Computed values

With HSE, we obtain for the molybdenum interstitial (Mo_i) in tetragonal hafnia (remark: a lower state may be missing; less sure for a partly filled d or f shell; the host's gap may be too narrow; this method missed its lab check) a transition level above valence band (+3/+2) of 2.84 eV and a transition level below conduction band (+3/+2) of 3.47 eV.
Calculations on the hydrogen interstitial (H_i) in cubic zinc telluride with DD-RSH-CAM (remark: spin-orbit coupling matters here, and is left out; this method missed its lab check) yield a transition level above valence band (+1/-1) of 1.24 eV and a transition level below conduction band (+1/-1) of 1.57 eV.
With r²SCAN+rVV10 with spin–orbit coupling, we obtain for free-standing 2H-WS2 monolayer with Ru at the W site (remark: such values missed their lab check) a transition level above valence band (+2/+1) of -0.46 eV, a transition level below conduction band (+2/+1) of 2.17 eV, a transition level relative to the vacuum level (+2/+1) of -6.18 eV, a transition level above valence band (+1/0) of 0.48 eV, a transition level below conduction band (+1/0) of 1.23 eV and a transition level relative to the vacuum level (+1/0) of -5.25 eV.
With PBEsol on r²SCAN geometries, we obtain for an added lanthanum atom in amorphous silicon oxycarbide with 9% C and no H (cell average, taking the minimum-energy configuration from each cell) (remark: not checked against measurements; the glass is a bond-switching model; a charge between them is left out, as it didn't stay on the guest) a transition level above valence band (+3/+1) of 1.57 eV.
Calculations on Ru on Si's site in 4H-SiC in P63mc (on the 2b site with 4 C neighbours at a mean 1.89 Å) with DD-RSH-CAM (remark: less sure for a partly filled d or f shell) yield a transition level above valence band (+1/0) of 0.81 eV, a transition level below conduction band (+1/0) of 2.52 eV, a transition level above valence band (0/-1) of 2.83 eV and a transition level below conduction band (0/-1) of 0.50 eV.
With HSE, we obtain for the nitrogen-on-oxygen substitutional defect in amorphous indium-gallium-zinc oxide (In:Ga:Zn molar ratio of 1:1:4) (on a fourfold-coordinated O site with Zn neighbors at 1.99, 2.03, 2.04 and 2.09 Å in the defect-free host) (remark: a learned potential made the glass; not checked against measurements, and a related check on crystals missed; one site in one model) a transition level above valence band (+1/-1) of 1.38 eV.
With r²SCAN with HSE06 band edges, we obtain for cerium at a substitutional site (CeC) in cubic carbon (C) in Fd-3m (remark: not converged with the cell's size; less sure for a partly filled d or f shell; the host's gap may be too narrow; not checked against measurements) a transition level above valence band (+1/0) of 1.57 eV, a transition level below conduction band (+1/0) of 3.73 eV, a transition level above valence band (0/-1) of 4.79 eV and a transition level below conduction band (0/-1) of 0.51 eV.
With G0W0@r²SCAN + r²SCAN+rVV10 relaxation energies, we obtain for carbon substituting for sulfur (CS) in greenockite (cadmium sulphide) (remark: a charge may not be stable; not converged with the cell's size; not checked against measurements) a transition level above valence band (-1/-2) of 2.26 eV.
Calculations on tantalum atom replacing hafnium in a free-standing 1T-HfS2 monolayer with dielectric-dependent range-separated hybrid r²SCAN (remark: such values missed their lab check) yield a transition level above valence band (+1/0) of 1.90 eV, a transition level below conduction band (+1/0) of 1.16 eV, a transition level relative to the vacuum level (+1/0) of -5.60 eV, a transition level above valence band (0/-1) of 2.47 eV, a transition level below conduction band (0/-1) of 0.59 eV and a transition level relative to the vacuum level (0/-1) of -5.03 eV.
Calculations on molybdenum substituting for niobium (MoNb) in B-niobium(V) oxide with HSE (remark: less sure for a partly filled d or f shell; a charge may not be stable; the host's gap is unsure) yield a transition level above valence band (0/-1) of 3.48 eV, a transition level below conduction band (0/-1) of 0.69 eV, a transition level above valence band (-1/-2) of 3.49 eV, a transition level below conduction band (-1/-2) of 0.68 eV, a transition level above valence band (-2/-3) of 4.15 eV and a transition level below conduction band (-2/-3) of 0.02 eV.
Calculations on vanadium substituting for yttrium in cubic yttria in Ia-3 (24d Wyckoff site with 6 oxygen neighbors, average site–O distance 2.28 Å) with DD-RSH-CAM (remark: less sure for a partly filled d or f shell; the host's gap may be too wide; this method missed its lab check) yield a transition level above valence band (+2/+1) of 2.38 eV, a transition level below conduction band (+2/+1) of 4.70 eV, a transition level above valence band (+1/0) of 2.97 eV, a transition level below conduction band (+1/0) of 4.11 eV, a transition level above valence band (0/-1) of 5.16 eV and a transition level below conduction band (0/-1) of 1.92 eV.
Calculations on lithium substituting for indium (LiIn) in zincblende indium phosphide (most favourable atomic arrangement for each defect charge) with r²SCAN yield a transition level above valence band (-1/-2) of 0.20 eV, a pressure coefficient of the transition level's height above the valence band (-1/-2) of -1 meV/GPa and a pressure coefficient of the transition level's depth below the conduction band (-1/-2) of 86 meV/GPa.
Calculations on a complex of two neighboring Cl_S defects, one in each S plane, in free-standing single-layer 2H-MoS2 with r²SCAN+rVV10 with spin–orbit coupling (remark: such values missed their lab check) yield a transition level above valence band (0/-1) of 2.02 eV, a transition level below conduction band (0/-1) of -0.29 eV and a transition level relative to the vacuum level (0/-1) of -4.11 eV.
With DD-r²SCAN, we obtain for sulfur substituting for oxygen (SO) in cubic magnesium oxide (MgO) in Fm-3m (total magnetization (μB): 1 for q = +1, 0 for q = 0) a transition level above valence band (+1/0) of 1.49 eV and a transition level below conduction band (+1/0) of 7.13 eV.
With r²SCAN with HSE06 band edges, we obtain for selenium substituting for nitrogen (SeN) in alpha-silicon nitride (6c site, 3-fold coordinated by silicon, average site–Si distance 1.73 Å) (remark: a charge may not be stable; the host's gap may be too narrow; this method missed its lab check) a transition level above valence band (-1/-2) of 4.96 eV and a transition level below conduction band (-1/-2) of 1.17 eV.
Calculations on Ga-for-S substitution in a freestanding monolayer of GaS with dielectric-dependent range-separated hybrid r²SCAN (remark: the same atoms are lower as another defect; such values missed their lab check) yield a transition level above valence band (+1/0) of 1.28 eV, a transition level below conduction band (+1/0) of 3.01 eV and a transition level relative to the vacuum level (+1/0) of -6.05 eV.
Calculations on Mo vacancy in freestanding monolayer 2H-MoTe2 with r²SCAN+rVV10 (remark: such values missed their lab check) yield a transition level above valence band (-1/-2) of 1.49 eV, a transition level below conduction band (-1/-2) of -0.32 eV and a transition level relative to the vacuum level (-1/-2) of -3.58 eV.
Experimentally, Si (Fd-3m) has a defect level above the valence band of 0.31 eV (for Co, donor, assigned to interstitial Co, site assignment unconfirmed). Calculations on the cobalt interstitial (Co_i) in c-silicon (total magnetization (μB): 2 for q = +1, 1 for q = 0) with HSE (remark: the spin is unsure) yield a transition level above valence band (+1/0) of 1.12 eV and a transition level below conduction band (+1/0) of 0.02 eV.
With r²SCAN, we obtain for Li on Zn's site next to interstitial F in InGaZnO4 in P2/m (with its cations ordered, in its lowest form at each charge) (remark: the pair may not be bound; not checked against measurements) a transition level above valence band (-1/-2) of 0.74 eV, a pressure coefficient of the transition level's height above the valence band (-1/-2) of -8 meV/GPa and a pressure coefficient of the transition level's depth below the conduction band (-1/-2) of 28 meV/GPa.
Calculations on O interstitial in amorphous In-Ga-O (In:Ga = 1:1) (at a site where it rests at charge 0 as a peroxide ion, with O bonded to Ga at 1.93 Å, and O bonded to Ga at 1.87 Å, Ga at 1.91 Å) with HSE (remark: a learned potential made the glass; not checked against measurements, and a related check on crystals missed; one site in one model) yield a transition level above valence band (0/-2) of 1.65 eV.
Calculations on a gallium vacancy (VGa) in zincblende gallium arsenide (most favourable atomic arrangement for each defect charge) with HSE yield a transition level above valence band (-1/-2) of 0.49 eV, a pressure coefficient of the transition level's height above the valence band (-1/-2) of -9 meV/GPa and a pressure coefficient of the transition level's depth below the conduction band (-1/-2) of 126 meV/GPa.
With r²SCAN with HSE06 band edges, we obtain for the boron interstitial (B_i) in wurtzite gallium nitride (remark: a lower state may be missing; a charge may not be stable; the host's gap may be too narrow) a transition level above valence band (+1/0) of 2.87 eV, a transition level below conduction band (+1/0) of 0.35 eV, a transition level above valence band (0/-1) of 3.13 eV and a transition level below conduction band (0/-1) of 0.09 eV.
Calculations on interstitial Bi in a-SiCN:H with 39 at.% H (cell average, taking the minimum-energy configuration from each cell) with r²SCAN+rVV10 on r²SCAN geometries (remark: not checked against measurements; the glass is a bond-switching model) yield a transition level above valence band (+2/+1) of 0.21 eV, a transition level above valence band (+1/0) of 0.99 eV and a transition level above valence band (0/-1) of 2.28 eV.
With r²SCAN with HSE06 band edges, we obtain for ruthenium substituting for zirconium (RuZr) in ferroelectric orthorhombic zirconium dioxide (remark: less sure for a partly filled d or f shell; the carriers may be the host's own; a charge may not be stable; the host's gap may be too narrow) a transition level above valence band (+3/+2) of 0.52 eV and a transition level below conduction band (+3/+2) of 4.98 eV.
With HSE, we obtain for P on N's site in h-BN in P63/mmc (remark: a charge may not be stable; the host's gap may be too narrow) a transition level above valence band (-1/-2) of 5.50 eV and a transition level below conduction band (-1/-2) of 0.01 eV.
With HSE, we obtain for arsenic substituting for oxygen (AsO) in low quartz (silica) (remark: the host's gap may be too narrow; not checked against measurements) a transition level above valence band (+3/+2) of 1.24 eV, a transition level below conduction band (+3/+2) of 6.59 eV, a transition level above valence band (+2/+1) of 2.21 eV, a transition level below conduction band (+2/+1) of 5.62 eV, a transition level above valence band (+1/0) of 2.55 eV and a transition level below conduction band (+1/0) of 5.27 eV.
Calculations on Si on N's site in wurtzite AlN in P63mc (net spin 3 μB at charge +2 and 2 μB at charge +1) with r²SCAN (remark: the spin is unsure; this method missed its lab check) yield a transition level above valence band (+2/+1) of 1.14 eV and a transition level below conduction band (+2/+1) of 3.77 eV.
Calculations on the lithium interstitial (Li_i) in 2H-tungsten diselenide in P6_3/mmc with DD-RSH-CAM + a hydrogenic model with r²SCAN's band mass (remark: a lower state may be missing; this method missed its lab check) yield a transition level above valence band (+1/0) of 1.45 eV and a transition level below conduction band (+1/0) of 0.06 eV.
With r²SCAN with HSE06 band edges, we obtain for the titanium interstitial (Ti_i) in zincblende zinc selenide in F-43m (remark: a lower state may be missing; less sure for a partly filled d or f shell; the host's gap may be too narrow) a transition level above valence band (+2/+1) of 1.42 eV and a transition level below conduction band (+2/+1) of 1.00 eV.
With r²SCAN, we obtain for a defect pair of a phosphorus vacancy and silicon substituting for gallium (VP–SiGa) in zincblende gallium phosphide (most favourable atomic arrangement for each defect charge) (remark: the pair may not be bound; not checked against measurements) a transition level above valence band (+2/0) of 0.57 eV, a pressure coefficient of the transition level's height above the valence band (+2/0) of -50 meV/GPa and a pressure coefficient of the transition level's depth below the conduction band (+2/0) of 31 meV/GPa.
With r²SCAN with HSE06 band edges, we obtain for chromium substituting for zinc (CrZn) in B4 zinc oxide (remark: less sure for a partly filled d or f shell; the host's gap may be too narrow; this method missed its lab check) a transition level above valence band (+2/+1) of 1.78 eV and a transition level below conduction band (+2/+1) of 0.76 eV.
Calculations on the carbon interstitial (C_i) in cubic boron arsenide with HSE (remark: a lower state may be missing; this method missed its lab check) yield a transition level above valence band (+1/0) of 0.79 eV, a transition level below conduction band (+1/0) of 1.04 eV, a transition level above valence band (0/-1) of 1.03 eV and a transition level below conduction band (0/-1) of 0.80 eV.